Task: estimate the DFT (r2SCAN) result for trigonal Ba6Rh2As (P-31m, no. 162).
Answer: net magnetic moment μ 0.12 Bohr magnetons per atom

In experiments on PdAsP (phase not stated), the band gap is 0.45 eV (ceramic, thermal gap, from data above 550 K, resistivity vs temperature).
Q: What does hybrid DFT (HSE06) give for PdAsP (P-1)?
A: The calculated band gap Eg is 0.75 eV.

Q: What does DFT (r2SCAN) give for hexagonal LaGaSi (P-6m2, no. 187)?
A: The calculated band gap Eg is 0.00 eV.

Task: estimate the DFT (PBEsol) result for trigonal Cd8Si25C25 (P3m1, no. 156).
Answer: cell volume per atom 11.8 Å³ per atom